the reaction HCOOH* → COOH* + H* on Ir(211) was studied in RPBE//rev-vdW-DF2 (remark: the saddle is mainly another motion than the bond's breaking), where its activation barrier from the adsorbed reactant equals 0.21 eV and its energy of the transition state relative to the gas-phase reactant equals -0.27 eV.
Within DFT-r2SCAN, cubic TiN (Fm3̄m) (tensile loading in the [221] direction, uniaxial stress state) (remark: past the first instability in r2SCAN) is found to have a true tensile stress (at 15% tensile strain) of 50.5 GPa, a true tensile stress (at 17.5% tensile strain) of 53.9 GPa, a true tensile stress (at 20% tensile strain) of 56.2 GPa, a true tensile stress (at 22.5% tensile strain) of 58.0 GPa, a true tensile stress (at 25% tensile strain) of 59.0 GPa and a true tensile stress (at 27.5% tensile strain) of 59.6 GPa.
the gas-phase abstraction Rh(MeCp)(chd) + H → Rh(cyclo[C(CH2)CHCHCHCH])(chd) + H2 (chd: 1,3-cyclohexadiene) was studied in r2SCAN-D4//ωB97X-D3(BJ) (remark: the same calculation in ωB97M-V missed its lab check on transition metals' reaction enthalpies), where its reaction enthalpy at 298 K equals -68.9 kJ/mol.
Within HISS, interstitial H near the interface of HfO2/SiO2 on Si(001) (1.0 Å into the Si from interface 1, the upper (001) face of Si against SiO2, bonded to 2 Si at charge +1, bonded to 1 Si at charge -1, Fermi level at the VBM of Si, against H2 molecules) (remark: one site in one model; not checked against measurements) is found to have a formation energy (charge +1) of 0.35 eV.
the transition state in the aqueous cleavage of the Hf-O bond of Hf(OH)3-OY(OH)2(H2O) (a cluster model of doped or mixed HfO2) by OH⁻ (3 further explicit waters, etchant at 1 mol/L, hydrolysis; at this point: Hf-O breaks) was studied in B3LYP-D4/C-PCM, where its Hf-O distance (bond to the leaving group) equals 3.219 Å and its magnitude of the imaginary frequency equals 93 cm-1.
gaseous GeMe2 was studied in ωB97M-V//PBE0-D3(BJ) (remark: a structure keeps a stray imaginary mode), where its ground-state spin multiplicity equals 1.
Within r2SCAN+rVV10, bare RuAl(110) following oxygen adsorption, 1.0 × 10¹⁴ cm⁻² O added (periodic surface cell, 1.00 nm² in area) (remark: r2SCAN+rVV10's magnetism here may be an artefact) is found to have a mean Bader charge before the modification (surface Al bonded to 1 O of the added atoms) of 1.72 e, a mean Bader charge after the modification (surface Al bonded to 1 O of the added atoms) of 2.12 e, a mean length of the intact back bonds to Ru before the modification (surface Al bonded to 1 O of the added atoms) of 2.574 Å and a mean length of the intact back bonds to Ru after the modification (surface Al bonded to 1 O of the added atoms) of 2.612 Å.
CH₃CHCH₂ adsorbed on the Si-terminated Mo₃Si(110) surface was studied in rev-vdW-DF2, where its shortest bond from adsorbate C to surface Si equals 2.07 Å, its shortest bond from adsorbate C to surface Mo equals 2.21 Å, its C-H bond length within the adsorbate equals 1.10 Å and its longest C-C bond length within the adsorbate equals 1.51 Å.
Within B2GP-PLYP-D3(BJ)//ωB97X-D3(BJ), the gas-phase dissociative ionization e⁻ + MeNHNH2 → CH3NNH2 + H⁺ + 2 e⁻ (parent molecule: methylhydrazine) (remark: this method's mean absolute error is over its lab check's limit) is found to have a thermochemical threshold energy at 0 K of 16.80 eV.
Ruddlesden-Popper-type Ca₃Zr₂O₇ ((001) film at +2% biaxial strain, space group Cmc21) was studied in DFT-PBEsol (remark: not checked against measurements), where its strain energy relative to the stress-free cell equals 131.1 meV per formula unit and its mean in-plane stress (positive if tensile) equals 5.1 GPa.
gaseous RuH(PF3) (name: hydrido(trifluorophosphine)ruthenium) was studied in ωB97M-V//ωB97X-D3(BJ), where its Ru 5s share of the extra electron's orbital in the relaxed anion equals 47 %, its Ru 4d share of the extra electron's orbital in the relaxed anion equals 47 % and its root-mean-square radius of the extra electron's orbital in the relaxed anion equals 1.8 Å.
Zn-site Fe (Fe_Zn) in zincite (ZnO) (isotropic average, defect density 1e20 cm-3, +1 charge state, 5 unpaired spins, electron-phonon scattering not included) was studied in r2SCAN + T-matrix and Boltzmann transport (remark: this method missed its lab check on dopants that give free carriers; the defect's scattering is probably a little low; leaves out scattering by the defect's spin or reorientation), where its lattice thermal conductivity at 200 K equals 73.7 W/(m K), its lattice thermal conductivity at 400 K equals 31.3 W/(m K) and its lattice thermal conductivity at 600 K equals 19.0 W/(m K).